First-principles data

rhombohedral ordered MgAl2Se3.5S0.5 (space group R3m, no. 160) was studied in DFT (r2SCAN), where its compression modulus equals 27 GPa.
monoclinic CaBiO(PO4) (space group P2_1/c, no. 14) was studied in r2SCAN+rVV10, where its compression modulus equals 70 GPa.
Within DFT (r2SCAN), L12 ZrPt3 (space group Pm-3m, no. 221) is found to have a compression modulus of 242 GPa.
Within DFT (r2SCAN), rhombohedral CrMoN2 (space group R3m, no. 160) is found to have a compression modulus of 285 GPa.
Within DFT (r2SCAN), Cr4Tc2NiAl2B6 (space group Cmmm) is found to have a compression modulus of 240 GPa.
Within DFT (r2SCAN), Cs2BaI4 (space group R-3) is found to have a compression modulus of 9 GPa.
cubic La12CoNi6 (space group Im-3, no. 204) was studied in DFT (r2SCAN), where its compression modulus equals 36 GPa.
Within r2SCAN+U, orthorhombic Fe3V2O8 (space group Cmce, no. 64) is found to have a compression modulus of 120 GPa.
K4MoO4 (space group P-421c) was studied in DFT (r2SCAN), where its compression modulus equals 38 GPa.
Within r2SCAN+U, tetragonal RbAgFeF6 (space group P-42_1m, no. 113) is found to have a compression modulus of 46 GPa.
hexagonal Ti4Fe3Zn5 (space group P-6m2, no. 187) was studied in DFT (r2SCAN), where its compression modulus equals 125 GPa.
CaScCCl (space group P63mc) was studied in DFT (r2SCAN), where its compression modulus equals 73 GPa.